Calculated properties

TiTaN2 [I41/amd], Si migration by the vacancy mechanism, an ordered alloy, on N's site, paired with a vacancy of N / RPBE on r²SCAN geometries (remark: not checked against measurements) / binding energy of the solute–vacancy pair (positive values mean binding) 0.47 eV
c-diindium trioxide, Tc at the In position, charge +3, spin 1/2, on the In site with 6 O at a mean 2.19 Å, about C2 symmetry, nucleus: In with 6 O at 2.10 to 2.39 Å, 3.92 Å from the atom with the most spin, mean of 2 alike / HSE06 (remark: the sign means little, as η is near 1) / quadrupolar coupling constant CQ of ¹¹⁵In -180 MHz / η_EFG 0.90
monoclinic BiSbTe3 [P2/m, No. 10], Be at the Sb position, ordered phase of the alloy / DD-RSH-CAM + a hydrogenic model with r²SCAN's band mass (remark: an unsure finite-size correction; spin-orbit coupling matters here, and is left out; this method missed its lab check) / acceptor ionization energy (0/1-) 0.00 eV / (0/1-) defect level below the bottom of the conduction band 0.47 eV
hexagonal TiSi2 (titanium disilicide) [P6222, No. 180], C40 structure, (0001)[-12-10] shear, all other stress components relaxed / r2SCAN / minimum eigenvalue of the acoustic tensor at 17.5% shear strain 33.1 GPa / minimum eigenvalue of the acoustic tensor at 24.5% shear strain 41.9 GPa
hexagonal TiB2 (titanium diboride) [P6/mmm, No. 191], vacancy-mediated Cd diffusion, Ti-site species + V_Ti pair, chemical-potential range cut off by elemental precipitation or spontaneous vacancies, stability against other compounds not imposed / RPBE on r²SCAN geometries (remark: the same calculation in r2SCAN missed its lab check; may not be converged with the cell's size; diffusion in real samples may be far faster) / activation energy of diffusion with equilibrium vacancies, Ti-rich 10.03 eV / activation energy of diffusion with equilibrium vacancies, B-rich 6.92 eV
single-layer GaS stacked on polar single-layer CuGaP2Se6, √3×√3 supercell stacked on 1×1 with a 30° rotation, lattice mismatch taken up by the polar layer, whose dipole points away from the GaS on its side without Cu / HSE06-D3(BJ) on r²SCAN+rVV10 geometries (remark: not checked against measurements) / out-of-plane electrostatic potential difference Δφ, vacuum above minus below -0.362 V
the reaction Al(CH3)3(g) + 1/3 [CuCl]3(g) → Cu(s) + Al(CH3)2Cl(g) + CH3(g) / ωB97M(2) with measured sublimation enthalpies (remark: the same calculation in ωB97M-V missed its lab check) / ΔrH(298 K) 0.65 eV
amorphous In-Ga-Zn oxide (In:Ga:Zn = 5:1:6), In atom (bonded to 5 O; 3.35 Å from the defect) at an O vacancy with one H 2.4 Å away (charge -1; as H on metal; the missing O was bonded to 1 In and 2 Zn; the metals nearest to the vacant site are Zn at 1.5 Å, Zn at 1.6 Å, In at 2.4 Å, Zn at 2.8 Å and Zn at 2.9 Å) / r2SCAN (remark: such values missed their lab check, which had only other elements; a learned potential made the glass; it may ionize in a larger cell; metals trap two of the electrons, and in HSE06 such forms are almost never as stable as charge +1) / C_Q(¹¹⁵In) -95 MHz / quadrupolar asymmetry 0.17
the reaction Rh(acac)(CO)2* → Rh(CO)2* + acac* on Rh(111) precovered with 11.4 Al per nm², 1.57 nm² cell, acac: acetylacetonate / rev-vdW-DF2 (remark: the layer has a lower arrangement that the search missed; the barrier may be far too high, as the path may not begin at the reactant's lowest pose; the surface itself rearranges; the layer rearranges into a higher form than its reference, and a lower one may exist; the search may have missed a lower arrangement of the layer) / TS Rh···O distance (bond cleavage) 2.84 angstrom / ν‡ (magnitude of the imaginary frequency, fixed slab) 33 cm-1 / q_ads(TS), net Bader charge -3.77 e / zero-point energy correction to the forward activation energy -0.02 eV
theta-aluminum(III) oxide [C2/m, No. 12], complex of Si at the Al position and Mg at the Al position, charge +1, spin 1/2, on the Al site with 4 O at a mean 1.77 Å and the Al site with 6 O at a mean 1.93 Å, about C1 symmetry, nucleus: O with 2 Al at 1.83 to 1.96 Å and 1 Mg at 2.12 Å, with the most spin / PBEsol on HSE06 geometries (remark: HSE06, which gave the structure, may spread the hole too far) / ¹⁷O isotropic hyperfine coupling constant -19.1 MHz / uniaxial hyperfine constant b of the oxygen-17 nucleus (A∥ = a + 2b) -64.5 MHz / ¹⁷O quadrupolar coupling constant CQ -6.04 MHz / integrated spin magnetization in the atom's Voronoi volume 0.437 electrons
HfZrO4 [Pc], Ga on Hf's site next to W on Hf's site, polar orthorhombic phase, Hf and Zr in alternate (001) planes, charge -2, spin 3/2, about C1 symmetry / DD-PBE0 on HSE06 geometries / integrated spin density summed over all Ga sites 0.01 electrons / integrated spin density summed over all Hf sites 0.03 electrons / integrated spin density summed over all O sites 0.63 electrons / integrated spin density summed over all W sites 2.18 electrons / integrated spin density summed over all Zr sites 0.15 electrons
(111) face of bare platinum, ordered monolayer of the amine C4H11N (R-NH2 → RNH2*, R = butyl), coverage 5 molecules nm⁻², 1 per surface cell / r²SCAN+rVV10 on rev-vdW-DF2 geometries (remark: this kind of calculation missed its lab check; such changes were mostly too negative) / work function shift relative to the uncoated surface -3.71 eV
thermal ALD of RuAl on Al/Ru-terminated RuAl(110) using RuO4 and then AlH(CH3)2, doses: 10 Pa for 2 s then 100 Pa for 10 s, with 5 s purges / a mean-field microkinetic model on r²SCAN+rVV10//rev-vdW-DF2 (worse than guessing on published processes) (remark: this model missed its lab check; saturation is unsure, as dense layers rebuild the surface; the slab's lower magnetic state isn't used; no growth of RuAl, with solid Al2O3 favoured; that may be false, as this functional puts deposition too far uphill; the co-reactant alone keeps depositing its own metal) / net GPC (Al, 200 °C) 0.00 atoms/nm² / net GPC (Ru, 200 °C) 0.00 atoms/nm² / net GPC (Al, 300 °C) 0.011 atoms/nm² / net GPC (Ru, 300 °C) 0.00 atoms/nm²
amorphous In-Zn-O with In:Zn = 1:5, Zn atom (bonded to 5 O; 3.80 Å from the defect) at interstitial H (charge -1; as H on metal; nearest metals Zn at 1.6 Å, Zn at 1.7 Å, Zn at 2.9 Å, Zn at 3.2 Å and Zn at 3.2 Å) / r2SCAN (remark: such values missed their lab check; a learned potential made the glass; usually not the lowest form at this charge; includes a lasting rearrangement of the glass) / zinc-67 quadrupolar coupling C_Q 27.2 MHz / quadrupolar asymmetry 0.20
initially bare cubic TaN(100), then modified (N replaced by O: 5.2 per nm²), recoil ejection of N from the surface, N sitting 2.38 Å below the top atom, 4-fold coordinated to substrate Ta, kicked straight out along the normal, lateral cell area 0.77 nm², 0 K / r²SCAN molecular dynamics (remark: not checked against measurements; r2SCAN probably overstates the slab's magnetism; it probably has to squeeze past another atom; a weaker kick sends it skimming sideways, and might free it in the end; from the kinematics of one elastic head-on hit from behind, so not a sputtering threshold) / minimum He projectile energy E_min for the threshold recoil 15.7 eV / minimum Ne projectile energy E_min for the threshold recoil 11.2 eV / minimum Ar projectile energy E_min for the threshold recoil 14.1 eV / minimum Kr projectile energy E_min for the threshold recoil 22.1 eV / minimum Xe projectile energy E_min for the threshold recoil 31.2 eV / threshold incident electron energy Eth for knock-on ejection 65.2 keV
β-gallium sesquioxide, Nb at the Ga position, charge +1, spin 1/2, on the Ga site with 6 O at a mean 2.00 Å, about Cs symmetry, nucleus: O with 2 Ga at 1.88 Å and 1 Nb at 1.97 Å, 1.97 Å from the atom with the most spin / DD-PBE0 on HSE06 geometries / ¹⁷O isotropic hyperfine coupling constant 2.91 MHz / uniaxial hyperfine constant b of the oxygen-17 nucleus (A∥ = a + 2b) 1.10 MHz / ¹⁷O quadrupolar coupling constant CQ 4.29 MHz / integrated spin magnetization in the atom's Voronoi volume -0.002 electrons
wurtzite GaN with Mg on 8.33% of the cation sites and Si on 8.33% of the cation sites, (0001) film at +2% biaxial strain, one quasi-random Ga40Mg4Si4N48 cell / r²SCAN+rVV10 / mass density 5.495 g/cm3 / effective polar phonon wavenumber perpendicular to c 521 cm-1 / effective polar-mode frequency along the c-axis 515 cm-1
anatase TiO2 [I41/amd], Cr on Ti's site, charge -1, spin 3/2, about D2d symmetry, nucleus: O with 2 Ti at 1.87 to 1.95 Å and 1 Cr at 1.97 Å, 1.97 Å from the atom with the most spin, mean of 4 alike / r²SCAN on HSE06 geometries / ¹⁷O quadrupolar coupling constant CQ -1.61 MHz / integrated spin magnetization in the atom's Voronoi volume 0.021 electrons
hexagonal lanthanum sesquioxide, complex of N at the O position and F at the O position, charge 0, at a 6-fold site of O and a 4-fold site of O, Cs symmetry, local vibrational mode: the only one / RPBE at r²SCAN's lattice (remark: its lab check passed, but had no case like this; may lie within the host's longitudinal optical band) / ω_harm 558 cm-1
C [Fd-3m], Ru on C's site, charge -1, spin 1/2, about C3v symmetry, nucleus: C with 4 C at 1.52 to 1.55 Å, 3.8 Å from the atom with the most spin, mean of 3 alike / r²SCAN on HSE06 geometries / integrated spin magnetization in the atom's Voronoi volume 0.025 electrons
gaseous BiBr3, name: bismuth tribromide / binary-encounter-Bethe (BEB) theory on G0W0 levels//ωB97X-D3(BJ) (remark: not checked against measurements) / incident electron energy at maximum ionization cross section 58 eV
ferroelectric orthorhombic zirconium(IV) oxide, Ti at the Zr position / HSE06 (remark: this charge state isn't settled) / Ti–O nearest-neighbour bond length for charge -4 2.15 angstrom / displacement of Ti from the lattice site in charge state -4 0.09 angstrom
an extra Al atom in amorphous sp²-bonded BN, charge +1, mean over cells / r2SCAN (remark: the glass is a bond-switching model) / glass strain energy at the top of the migration barrier 0.10 eV
amorphous In-Zn-O with In:Zn = 1:3, O atom (bonded to 1 In and 3 Zn; 2.81 Å from the defect) at an O vacancy with one H 3.2 Å away (charge -1; as H on metal; the missing O was bonded to 4 Zn; the metals nearest to the vacant site are Zn at 1.5 Å, Zn at 1.6 Å, Zn at 2.0 Å, Zn at 2.7 Å and Zn at 3.2 Å) / HSE06 on r²SCAN geometries (remark: such values missed their lab check; a learned potential made the glass; it may ionize in a larger cell; metals trap two of the electrons, and in HSE06 such forms are almost never as stable as charge +1) / C_Q(¹⁷O) -2.24 MHz